Crystal  System  Functional  Remark  Shorter of the two Mo-C distances involved in the reaction at the transition state [angstrom]  Longer of the two Mo-C distances involved in the reaction at the transition state [angstrom]
bare Mo(110)  reaction Mo(CO)6 → Mo(CO)5* + CO* at a full inhibitor layer of 1,3-dimethylimidazol-2-ylidene (bound by IMe → C5H7N2* + ½ H2; 2.6 per nm²), 1.54 nm² cell  r2SCAN+rVV10  an unconfirmed saddle; the inhibitors move aside, over an unknown barrier  2.87  3.43